Calculated properties

crystal & case & theory & remark & result \\
\hline
slab of Si(100)-(2×1) with each dimer atom capped by one H and HCl subsequently added at an areal density of 5.1 nm⁻² & recoil ejection of SiCl3 from the surface, whole SiCl3 group kicked along the outward surface normal, 1 Si–Si bond to the surface, group's Si atom 1.07 Å below the topmost atom, 1.18 nm² cell, 0 K & r2SCAN+rVV10 on r2SCAN geometries & the same calculation in r2SCAN missed its lab check on differences between elements' cohesive energies & single-point removal energy of neutral SiCl3 with no geometry optimization 3.27 eV \\
F/SiO2(101) (α-cristobalite, F coverage 4.9 nm⁻²) & recoil ejection of SiF from the surface, 1.63 nm² cell, 0 K, initial velocity along the outward normal given to the whole SiF unit, which is anchored by 3 Si-O bonds and whose Si sits 1.45 Å below the top atom & r2SCAN+rVV10 on r2SCAN geometries & not checked against measurements & single-point removal energy of neutral SiF with no geometry optimization 16.32 eV \\